HSE06 hybrid DFT gives trirutile lithium hexafluorogermanate a calculated maximum gap around the Fermi energy of 8.803 eV and a calculated energy separation between the highest filled and lowest empty states of 8.803 eV.
N12 gives a (0 1 0)-oriented Sr3Mg2Au3Sn surface (space group Amm2, #38) (6.7 Å film) an average DOS within approximately ±0.2 eV of the Fermi level of 0.557 states/eV per atom.
MS0 gives a two-dimensional (2D) nanosheet of TeAsCl (space group P3m1, #156) (3 layers) (remark: doubtful) a work function of 3.30 eV.
PBEsol+DMFT gives a (1 0 0)-oriented ErMn2Ge2 surface (space group I4/mmm, #139) (7.8 Å film) a highest long-lived on-site d-electron moment in the paramagnetic (PM) phase of 2.988 Bohr magnetons and a max. d-shell μ_inst of 3.257 Bohr magnetons.
HSE06 hybrid DFT gives the (11-20) surface of MgSc2N (space group P63/mmc) (4.8 Å film) an average DOS within approximately ±0.2 eV of the Fermi level of 0.727 states/eV per atom.
rVV10 gives a two-dimensional (2D) nanosheet of Hf4SnSe9Te (space group Cm, #8) (2 layers) a work function of 5.55 eV.
SevenNet-0 (machine-learned potential) gives an Y_V^{0} center in YVN2 (space group P63/mmc, #194) (32-atom cell, from the pure elements) a defect formation enthalpy ΔHf of 0.02 eV.
SCAN+rVV10 predicts that a Pt_Ir center in CrFe4Ir (space group F-43m, #216) (1 in 4) (remark: doubtful: it includes the strain energy of another functional's geometry) has a substitution energy E_sub of -0.62 eV.
HSE06 hybrid DFT gives the (100) surface of TaRuCo2 (space group I4/mmm) (7.4 Å film) an average DOS within approximately ±0.2 eV of the Fermi level of 0.574 states/eV per atom.
optB88-vdW gives Se substituting for Br (site 3 of 3) in Sc2H2ClBr3 (space group P3m1) (1 in 12) (remark: doubtful: the moment doesn't fit the electron count, so bands are partly filled on this k-mesh) a total spin moment per cell of 0.782 Bohr magnetons and a largest local spin magnetic moment μ_spin of 0.335 Bohr magnetons.
DFT (PBEsol) gives Rb4AsI (space group C2/m, #12) a volume of 50.4 Å3/atom.
AM05 predicts that a neutral Au-on-Ag antisite (site 3 of 3) in Au4Ag3Bi (space group Pmma) (32-atom cell) (remark: doubtful) has an average DOS within approximately ±0.4 eV of the Fermi level of 0.269 states/eV per atom.
vdW-DF gives a sheet of Hf3S2Se2Te2 (space group C2) (2 layers) a valence band maximum below the vacuum level of 5.32 eV.
r2SCAN+D3(BJ) gives Ga4TeSeS2 (space group Cm, #8) a lattice constant a of 16.18 Å, a unit-cell parameter b of 3.758 Å, a c lattice constant of 6.481 Å, a mass density of 4.673 g cm⁻³, a ⟨dNN⟩ of 2.424 Å and a conventional-cell β of 97.50 °.
r2SCAN meta-GGA predicts that a Si_In center in MgInGaO4 (space group Imma, #74) (1 in 4) has a lattice constant a of 5.979 Å, a unit-cell parameter b of 6.105 Å, a c lattice constant of 8.413 Å, a mean dopant-site bond length (CN = 6) of 1.839 Å and a relative change in volume per atom of -3.172 %.
r2SCAN meta-GGA predicts that the (11-20) surface of SrScPt2Ga2 (space group P-3m1) (8.8 Å film) has a γ_surf of 1.27 J/m².
r2SCAN meta-GGA predicts that the (100) surface of Rh5Al (space group Cmmm) (11.3 Å film) has a work function of 4.91 eV.
PBEsol+DMFT gives Fe2ZnAl (space group I-4m2, #119) a highest long-lived on-site d-electron moment in the paramagnetic (PM) phase of 1.748 Bohr magnetons, a max. d-shell μ_inst of 2.262 Bohr magnetons and a quasiparticle mass renormalisation of 4.334.
r2SCAN meta-GGA predicts that SrPdP (space group I41md, #109) has an average DOS within approximately ±0.4 eV of the Fermi level of 0.424 states/eV per atom.
DFT (PBEsol) gives NaSrLaF6 (space group P3, #143) a bulk modulus B of 69 GPa.
SCAN+rVV10 predicts that a Fe_i^{0} center in Ti3FeS6 (space group P-31c, #163) (40-atom cell) has an average DOS within approximately ±0.4 eV of the Fermi level of 0.506 states/eV per atom, a DOS spin polarization near EF of -50.38 %, a total spin moment per cell of 17.91 Bohr magnetons and a largest local spin magnetic moment μ_spin of 3.390 Bohr magnetons.
PET-OMAD-S (machine-learned potential) gives a Sn_Ga center (site 5 of 7) in Ga7AlSb8 (space group Cm, #8) (1 in 21) a substitution energy E_sub of 0.45 eV.
r2SCAN meta-GGA gives Zr8Rh (space group I4/mmm) a volume of 21.6 Å3/atom.
r2SCAN+D3(BJ) gives SnGeO4 (space group C2/m) a volume of 13.0 Å3/atom.
r2SCAN meta-GGA gives an In_Sn center (site 4 of 8) in AuCuSn2 (space group P3m1, #156) (1 in 24) an average DOS within approximately ±0.4 eV of the Fermi level of 0.324 states/eV per atom.
AM05 gives a neutral H interstitial in MgLaPdSi2 (space group I-4m2) (25-atom cell, from the pure elements) (remark: doubtful: it includes the strain energy of another functional's geometry) a defect formation enthalpy ΔHf of 0.26 eV.
SOGGA predicts that a (1 0 0)-oriented VRh2Ga surface (space group I4/mmm, #139) (3.9 Å film) has an average DOS within approximately ±0.2 eV of the Fermi level of 1.016 states/eV per atom, a DOS spin polarization near EF of 10.27 % and a largest local spin magnetic moment μ_spin of 0.824 Bohr magnetons.
HSE06 hybrid DFT predicts that BaPbHf2O6 (space group Fm-3m, #225) has a lattice constant a of 8.307 Å, a mass density of 9.239 g cm⁻³, a ⟨dNN⟩ of 2.249 Å and an average distance from Hf to its 6 nearest neighbors of 2.077 Å.
HSE06 hybrid DFT gives a v_P^{0} center (site 1 of 3) in Al4B3P3As4 (space group R3m, #160) (56-atom cell) a calculated energy separation between the highest filled and lowest empty states of 0.000 eV.
WC predicts that Na substituting for Si in C40 TaSi2 (space group P6422) (16.7% Na) has an average DOS within approximately ±0.4 eV of the Fermi level of 0.476 states/eV per atom.
r2SCAN+SOC gives Cl substituting for Se in Pb8SSe3Te4 (space group R-3m) (1 in 6) (remark: doubtful: it includes the strain energy of another functional's geometry) a substitution energy E_sub of -0.57 eV.
PBEsol+DMFT predicts that PtPdNi2 (space group R-3m, #166) has a calculated bandgap of 0.00 eV.